r2SCAN gives SrCa3Cu2O6 (Cm) a pressure derivative of the band gap of -1.4 meV/GPa, a calculated band gap volume deformation potential of 0.16 eV, a calculated aV (lowest direct gap) of 0.15 eV, a logarithmic volume derivative of the magnetic moment of 0.17 and a bulk modulus −V(∂P/∂V) of 116 GPa.